Mo(CO)3(ads) → Mo(CO)2(ads) + CO(ads) on Mo(111) was studied in rev-vdW-DF2 (remark: this method missed its lab check), where its activation barrier relative to the adsorbed reactant equals 0.19 eV.
the reaction Ru(cymene)(tmm)* → Ru(cyclo[C(CH(CH3)2)CHCHC(CH2)CHCH])(tmm)* + H* on Ru(0001) precovered with 10.1 H per nm² (1.59 nm² cell, cymene: p-cymene, tmm: trimethylenemethane) was studied in optB88-vdW//rev-vdW-DF2 (remark: the same calculation in rev-vdW-DF2 missed its lab check on clean surfaces' barriers; the search may have missed a lower arrangement of the layer), where its activation barrier relative to the adsorbed reactant equals 0.26 eV and its ΔEa,app (covered − clean), with gas-phase reference states equals 0.35 eV.
Cl atom transfer from adsorbed RuCl2(CO)2 to the Al-terminated RuAl(100) surface, leaving RuCl(CO)2* was studied in optB88-vdW//rev-vdW-DF2 (remark: the same calculation in rev-vdW-DF2 missed its lab check; the barrier may be too low, as DFT didn't follow the whole path), where its activation barrier relative to the adsorbed reactant equals 0.26 eV.
the splitting of cyclo[CCCH2CHCHCHCHCH] into cyclo[CCCHCHCHCHCHCH] and atomic hydrogen on silicon-terminated IrSi(011) (all species adsorbed, axes b < a < c) was studied in rev-vdW-DF2 (remark: this method missed its lab check; the barrier may be far too high, as the path may not begin at the reactant's lowest pose), where its activation barrier relative to the adsorbed reactant equals 1.49 eV.
Within optB88-vdW//rev-vdW-DF2, the dissociation of adsorbed HCOOH into adsorbed COOH and H on CH2CHCH2-precovered Rh(111) (3.0 CH2CHCH2 per nm²) (lateral cell area: 1.01 nm²) (remark: the same calculation in rev-vdW-DF2 missed its lab check on clean surfaces' barriers) is found to have an activation barrier relative to the adsorbed reactant of 0.31 eV and an Ea,rev (from separately adsorbed products) of 1.01 eV.
Within rev-vdW-DF2, the reaction (MeCp)* → cyclo[C(CH2)CHCHCHCH]* + H* on Ir(211) (remark: this method missed its lab check) is found to have an activation barrier relative to the adsorbed reactant of 0.65 eV.
Within rev-vdW-DF2, C2H5* → CH3* + CH2* on Si-terminated tetragonal MoSi2(112) (remark: this method missed its lab check) is found to have an activation barrier relative to the adsorbed reactant of 2.50 eV.
Within optB88-vdW//rev-vdW-DF2, the reaction PH3* → PH2* + H* on Ni-terminated δ-Ni2Si(100) (axes b < a < c) (remark: the same calculation in rev-vdW-DF2 missed its lab check) is found to have an activation barrier relative to the adsorbed reactant of 0.23 eV and an ETS − E(gas-phase reactant) of -1.28 eV.
the formation of CH* and NH* from CHNH* on (021)-oriented C49-TiSi2 with silicon termination (axis convention a < c < b) was studied in optB88-vdW//rev-vdW-DF2 (remark: the same calculation in rev-vdW-DF2 missed its lab check), where its activation barrier relative to the adsorbed reactant equals 0.64 eV.
the reaction AlH(N(CH3)3)* → Al(N(CH3)3)* + H* on Al/Rh-terminated RhAl(110) was studied in optB88-vdW//rev-vdW-DF2 (remark: the same calculation in rev-vdW-DF2 missed its lab check), where its activation barrier relative to the adsorbed reactant equals 0.05 eV.
the reaction Mo(HI)(NH)I3* → Mo(NH)I3* + HI* on Mo/N-terminated β-Mo2N(001) was studied in optB88-vdW//rev-vdW-DF2 (remark: the same calculation in rev-vdW-DF2 missed its lab check; the program warned about an electronic state; only an estimate, as no saddle converged), where its activation barrier relative to the adsorbed reactant equals 0.20 eV.